Computed values

| crystal | symmetry | method | result |
|---|---|---|---|
| MnCuTlCl5 | C2/c, No. 15 | r2SCAN+U+rVV10 | distance to the convex hull 63 meV/atom; density 4.17 g/cc; E_form (SOC) -1.112 eV atom⁻¹ |
| CaCu2Al10 | Fmmm | DFT (r2SCAN) | interband imaginary permittivity ε″ at 3 eV 13; interband imaginary permittivity ε″ at 5 eV 3.7 |
| TiZrCS | P-6m2, No. 187 | DFT (r2SCAN) | colour parameter L* 72; CIELAB a* (+ red, − green) 0.00; CIELAB b* 12; chroma C* 12 |
| InTiHf2 | P4/mmm, No. 123 | DFT (r2SCAN) | net magnetization 0.0 μB per atom |
| SnPtZr | P6_3mc, No. 186 | DFT (r2SCAN) | intraband plasma frequency 1.34 eV; v_F,rms 2.96 ×10⁵ m/s; bulk resistivity × electron mean free path 121 ×10⁻¹⁶ Ω m²; ω_p,min 0.93 eV; plasma frequency along the direction where it is highest 1.51 eV; electrical resistivity times electron mean free path (ρ·λ) for transport along the best axis 116 ×10⁻¹⁶ Ω m² |
| TiBi3Tl3S8 | R-3m, No. 166 | r2SCAN+rVV10 | main component V_zz of the EFG tensor at Tl -9.97 ×10²¹ V/m²; EFG asymmetry (Tl) 0.56; main component V_zz of the EFG tensor at Bi -4.28 ×10²¹ V/m²; EFG asymmetry (Bi) 0.08; magnitude of e²qQ/h at the Bi site 43.7 MHz; maximum bismuth nuclear quadrupole resonance (NQR) frequency 7.28 MHz |
| Mg2O2F5 | Cmmm, No. 65 | DFT (r2SCAN) | E_VBM − E_VBM(opposite spin) 0.05 eV; opposite-spin conduction band edge above the CBM 0.71 eV |
| ZrTe | P4/nmm | r2SCAN+rVV10 | interband ε_2 averaged over 800–2500 nm 25 |
| SnPmCsS3 | P2_1/m, No. 11 | r2SCAN+rVV10 | b-axis hole mass m_h,b 0.60 m₀; m*_h (∥ [101]) 2.4 m₀ |
| L12 ZrAl3 | Pm-3m | DFT (r2SCAN) | interband imaginary permittivity ε″ at 0.5 eV 39; interband imaginary permittivity ε″ at 0.75 eV 36; interband imaginary permittivity ε″ at 1 eV 20; interband imaginary permittivity ε″ at 1.25 eV 16; interband imaginary permittivity ε″ at 1.5 eV 13; interband imaginary permittivity ε″ at 2 eV 12 |
| AgBi2F8 | C2/m | DFT (r2SCAN) | mean Ag spin magnetic moment including the spin polarization it induces 1 μ_B |
| AlMgLa2Se5 | Cmc2_1, No. 36 | r2SCAN+rVV10 | magnitude of e²qQ/h at the Al site 2.99 MHz; maximum aluminum nuclear quadrupole resonance (NQR) frequency 0.825 MHz |